Simulation summary

| Formula | Space group | Case | Functional | Remark | Result |
|---|---|---|---|---|---|
| gas-phase dissociative electron attachment e⁻ + SiMe3(iBu) → SiMe3⁻ + iBu | - | - | B2GP-PLYP-D3(BJ)//ωB97X-D3(BJ) | not checked against measurements | Eth (thermochemical, 0 K) 2.94 eV |
| α-cristobalite SiO2(101) slab with single (Q3) silanols at a coverage of 4.9 nm⁻² | - | Cl atom (in Cl3MoO; bonded to Mo; one of 3 alike) of the adsorbed product of the step O-H* + MoOCl4 → O-MoOCl3* + HCl, 0.61 nm⁻² coverage | r2SCAN ΔSCF on r2SCAN+rVV10 geometries | its lab check passed, but had no case like this; the product may have lower forms; less sure, as electrons probably drifted into a level that the hole pulls down | Cl 2p3/2 XPS binding energy referred to the vacuum level of the surface before adsorption and calibrated to a single measured peak 205.25 eV |
| CsCl-type LuPd | Pm-3m | - | r2SCAN + SOC + Boltzmann transport | the same calculation in r2SCAN missed its lab check | λ_mfp at 295 K, from ρλ/ρe-ph 10.4 nm; current-weighted electron mean free path at 295 K 10.7 nm |
| N(CH3)3 loss from AlH(N(CH3)3)* to give AlH* + N(CH3)3* on platinum (111) | - | - | harmonic transition-state theory on r2SCAN+rVV10//rev-vdW-DF2 | the same calculation in rev-vdW-DF2 missed its lab check on barriers | base-10 logarithm of the per-site reverse rate constant in s⁻¹ at 300 °C and unit coverages 4.6 |
| Cu(vtms) adsorbed on Al-terminated θ-CuAl2(001) | - | vtms: vinyltrimethylsilane, SiC5H12 | rev-vdW-DF2 | - | Bader net charge Q_ads -0.74 e; work-function difference between the surface with and without the adsorbate, one adsorbate per 1.46 nm² -0.25 eV; upper end of the adsorbate's harmonic vibrational spectrum 3091 cm⁻¹ |
| gas-phase dissociative ionization e⁻ + AlMe2(iBu) → AlMe(iBu)⁺ + CH3 + 2 e⁻ | - | - | ωB97M-V//ωB97X-D3(BJ) | not checked against measurements | Eth (thermochemical, 0 K) 9.26 eV |
| a-InGaZnO (In:Ga:Zn = 1:2:1) | - | O atom (bonded to 1 In, 1 Ga and 2 Zn; 2.23 Å from the defect) at an O vacancy holding two H (charge 0; as two H on metals; the missing O was bonded to 1 Ga and 3 Zn; nearest metals Zn at 1.7 Å, Zn at 1.9 Å, Zn at 1.9 Å, Ga at 2.4 Å and In at 3.5 Å) | HSE06 on r2SCAN geometries | such values missed their lab check; a learned potential made the glass; includes a lasting rearrangement of the glass | C_Q(¹⁷O) 3.87 MHz |
| hydrogenated silicon nitride glass (SiN:H, H atomic fraction 20%) represented by Si44N62H26 | - | reaction Si-H + H2O → Si-OH + H2 of one molecule with one Si-H bond, one 1.48 Å bond taken as typical, bond lengths at the attacked Si: 1.48 Å to H and 1.74, 1.75, 1.78 Å to N, outgoing H attached to 1 Si | r2SCAN on r2SCAN+rVV10 geometries | the same calculation in r2SCAN+rVV10 missed its lab check on reaction energies; the glass is a bond-switching model | energy change on reaction (starting from the free gas and the empty glass, by-product lost to the gas phase, negative if energetically favoured) -1.06 eV |
| an isolated pair of neutral He and Ag atoms | - | lowest electronic state found, relative to the separate atoms | scalar-relativistic PBE0 | not checked against measurements | interaction energy at a separation of 1.3 Å 4.786 eV; interaction energy at a separation of 1.4 Å 3.211 eV; interaction energy at a separation of 1.5 Å 2.209 eV; interaction energy at a separation of 1.6 Å 1.562 eV; interaction energy at a separation of 1.8 Å 0.838 eV; interaction energy at a separation of 2 Å 0.482 eV |
| diamond cubic Si | Fd-3m | interstitial Nb, charge 0, spin 1/2, about C3v symmetry, nucleus: Si with 4 Si at 2.32 to 2.48 Å and 1 Nb at 2.46 Å, 2.46 Å from the atom with the most spin, mean of 3 alike | HSE06 | sensitive to the k-mesh; rough, as it's sensitive to the k-mesh; the isotropic part lacks core polarization | ²⁹Si isotropic hf coupling (Axx + Ayy + Azz)/3 11.7 MHz; anisotropic ²⁹Si hyperfine constant b (A∥ = a + 2b) -0.53 MHz |
| w-SiC with a 180° domain wall on (21-30) | - | IDB* with kinks 2.5 u.c. apart, migration step = shift of the existing kinks, +4% biaxial strain ⊥ c | HSE06 on r2SCAN+rVV10 geometries | not checked against measurements | domain wall formation energy (DWE) 438.2 mJ/m²; domain-wall motion barrier per unit wall area 335.1 mJ/m² |
| near-interface N dangling bond with two N-Si back bonds in a nitrided-SiO2/Si(001) stack | - | 1.9 Å into the amorphous SiO2 from interface 2, total charge -1, reaction: N-H → bare N + H in a nearby bond | HISS | one path at one site in one model; the products have a lower arrangement; not checked against measurements | reverse energy barrier 0.25 eV |
| the reaction CHOH* → COH* + H* on Cu(111) | - | - | harmonic transition-state theory on rev-vdW-DF2 | this method missed its lab check on barriers | log10(kf/s⁻¹) at 200 °C 6.5; log10(kf/s⁻¹) at 300 °C 7.7; log10(kf/s⁻¹) at 400 °C 8.5; base-10 logarithm of the per-site reverse rate constant in s⁻¹ at 300 °C and unit coverages 8.1 |
| nickel–ligand bond scission Ni(CH3N(CH2)CH2CH2N(CH3)CH3)* → Ni* + CH3N(CH2)CH2CH2N(CH3)CH3* on Al/Ni-terminated NiAl(110) | - | - | optB88-vdW//rev-vdW-DF2 | the same calculation in rev-vdW-DF2 missed its lab check; the saddle has no imaginary mode on a rigid slab; DFT didn't follow the whole path | activation energy (Ea) relative to the adsorbed reactant state 0.89 eV |
| wurtzite GaN | P63mc | B on Ga's site next to interstitial N, charge +1, spin 1, about Cs symmetry, nucleus: Ga with 4 N at 1.90 to 1.96 Å, 2.74 Å from the atom with the most spin, mean of 2 alike | DD-PBE0 on HSE06 geometries | the isotropic part lacks core polarization | isotropic hf interaction constant a of ⁶⁹Ga 58.5 MHz; axial hyperfine coupling constant b of ⁶⁹Ga (with A∥ = a + 2b) 11.1 MHz |
| reduced-density amorphous InGaZnO4 (ρ = 4.75 g cm⁻³) | - | O atom (bonded to 2 In and 1 Ga at 1.83 to 2.13 Å), quenched sample no. 1, free of defects | LAK on r2SCAN geometries | such values missed their lab check; a learned potential made the glass | C_Q(¹⁷O) 5.44 MHz |